DFT results

According to DFT-LDA, W$_{2}$Mo$_{2}$S$_{5}$Se$_{3}$ (P3m1) (-3% biaxial strain in the (0001) plane) has a calculated band gap of 0.70 eV.